DFT results

Compound & Space group & Theory & Result \\
\hline
Pd2V5Ti & P-4m2, #115 & r2SCAN & electrons per atom (filled shells, Ti 3d) 3.0; band centre from the Fermi level (filled shells, Ti 3d) -1.67 eV; electrons per atom (filled shells, V 3d) 3.9; band centre from the Fermi level (filled shells, V 3d) -1.51 eV; electrons per atom (filled shells, Pd 4d) 9.1; band centre from the Fermi level (filled shells, Pd 4d) -4.35 eV \\
Cs2Zn3S4 & Ibam & r2SCAN+rVV10 & electrons per atom (filled shells, Cs 5p) 6.0; band centre from the valence band top (filled shells, Cs 5p) -7.84 eV; electrons per atom (filled shells, Zn 3d) 10; band centre from the valence band top (filled shells, Zn 3d) -5.84 eV; electrons per atom (filled shells, S 3p) 5.3; band centre from the valence band top (filled shells, S 3p) -1.78 eV \\
Ga2InMg3Ca3 & P-62m, #189 & r2SCAN & electrons per atom (filled shells, Ga 4p) 3.4; band centre from the Fermi level (filled shells, Ga 4p) -1.20 eV \\
Ru2TaSc & P4/mmm, #123 & r2SCAN & electrons per atom (filled shells, Sc 3d) 1.8; band centre from the Fermi level (filled shells, Sc 3d) -2.75 eV; electrons per atom (filled shells, Ta 5d) 3.7; band centre from the Fermi level (filled shells, Ta 5d) -3.27 eV; electrons per atom (filled shells, Ru 4d) 7.4; band centre from the Fermi level (filled shells, Ru 4d) -2.93 eV \\